Simulation summary

formula, symmetry, system, functional, remark, result
ordered TlBr0.5Cl0.5, Pmn21, -, "an optimally tuned hybrid (PBE-based, with a spin-orbit correction)", -, "calculated excess of the least direct gap over the band gap, by the optimally tuned hybrid 0.00 eV"
TlCuZrTe3, Cmcm, -, r²SCAN+rVV10, -, bulk modulus 37 GPa
Na2H(BH4), Pc, -, DFT-r2SCAN, -, calculated band gap 4.67 eV
Ba2SrPb2O7, Cc, -, DD-r²SCANH with spin-orbit coupling, -, excess of the least direct gap over the band gap by DD-r2SCANH 0.00 eV
Tb2O2S (terbium oxysulfide), P-3m1, -, DFT-r2SCAN, 4f moments left out, net moment 0.00 μB/atom
GdAcO3, Pnma, -, DFT-PBEsol, -, rise of pressure for each kelvin at fixed volume and 300 K by PBEsol 2.62 MPa/K
NaMn2As2, P4mm, -, DFT-r2SCAN, -, largest atomic moment 3.68 μB; magnetisation 0.00 T; size of the spin polarisation at Fermi level 0.0 %; lead of parallel spins over the best other order -203 meV per magnetic atom
Hf6CoSb2, P-62m, -, DFT-r2SCAN, -, density 12.42 g/cm³; energy above competing phases -57 meV/atom; cohesive energy 5.84 eV/atom; states at Fermi level 0.54 per eV per atom
CsH, Cmcm, -, "G0W0@r²SCAN, before the exciton", -, "calculated band gap by G0W0, before the exciton 4.66 eV"
CsPbI2Br perovskite, P4/mmm, -, DFT-HSE06, -, calculated least direct gap 1.80 eV
OsSbAs, Pmn21, -, "PBEsol, harmonic", -, "lowest optical phonon at Γ (negative if imaginary) by PBEsol 100 cm⁻¹; highest phonon at Γ without the LO shift by PBEsol 288 cm⁻¹; lowest phonon among the waves that double the cell (negative if imaginary) by PBEsol 63 cm⁻¹; most imaginary phonon (negative, or 0 if there is none) by PBEsol 0 cm⁻¹; top of the phonon spectrum by PBEsol 296 cm⁻¹; mean phonon frequency by PBEsol 175 cm⁻¹"
Tl2PtSnSe4, I4/mcm, -, r²SCAN+rVV10, -, energy of formation -0.44 eV/atom
Y4Pt7Ga6, Im-3m, -, DFT-r2SCAN, -, shear modulus 80 GPa; Young's modulus 200 GPa
NaTi6Cl16, P-3m1, -, r²SCAN+rVV10, -, volume 22.2 Å³/atom
CdSbO2F, P4/nmm, -, DFT-r2SCAN, -, net moment 0.00 μB/atom
ordered NbI3.5Br0.5, Cc, -, r²SCAN+D4, -, net moment 0.00 μB/atom
CsPdTl, P4/nmm, -, DFT-r2SCAN, -, volume 34.9 Å³/atom
YGe2, P6/mmm, -, DFT-r2SCAN, -, energy of formation -0.52 eV/atom
CuFeI4, I222, -, r²SCAN+rVV10, -, density 5.00 g/cm³; energy above competing phases -40 meV/atom; cohesive energy 2.79 eV/atom
K2TcCl6 (potassium hexachlorotechnetate), Fm-3m, -, DFT-r2SCAN, -, density 2.70 g/cm³; energy above competing phases -111 meV/atom; cohesive energy 3.40 eV/atom
LiNi2RhO6, C2/m, element: Li, DFT-r2SCAN, -, "mean binding energy of the Li 4.31 eV per atom; mean voltage for removing all the Li 4.31 V; swelling with the Li, against the emptied crystal 7.2 %; energy above rivals with all the Li removed 114 meV per atom; mean voltage of taking out all its Li 4.31 V"
Fe5B2, Cmmm, "double counting: fixed, kelvin: 600", "PBEsol+DMFT at 600 K with a fixed double counting, paramagnetic", -, paramagnet's gap by DMFT 0.0 eV; lasting local moment by DMFT 2.0 μB; instantaneous local moment by DMFT 2.47 μB
TiCl3 (titanium(III) chloride), C2/m, -, r²SCAN+rVV10, -, net moment 0.00 μB/atom
MgZr3Te6, R-3, -, DFT-HSE06, -, calculated band gap 0.00 eV
WNi3C, Pm-3m, -, DFT-PBE, -, energy of formation 0.50 eV/atom
NiTcO3, R-3, -, "r²SCAN+U fit to orders, Monte Carlo", -, Néel temperature by the fit to orders 547 K
CaPd2P2, I4/mmm, -, DFT-r2SCAN, -, density 6.28 g/cm³; energy above competing phases -10 meV/atom; cohesive energy 4.34 eV/atom; states at Fermi level 0.35 per eV per atom
Ag2SiSe3, Cmc21, -, DFT-PBE, -, energy of formation -0.26 eV/atom
PbSb2O6-type CaSb2O6, P-31m, -, DFT-HSE06, -, net moment 0.00 μB/atom
Ga2VO4(PO4), C2, -, r²SCAN+U, -, density 3.17 g/cm³
Ag2NiCl4, Cmmm, -, r²SCAN+U, -, density 4.29 g/cm³; energy above competing phases 22 meV/atom
AgBeP, F-43m, -, r²SCAN+rVV10, -, net moment 0.00 μB/atom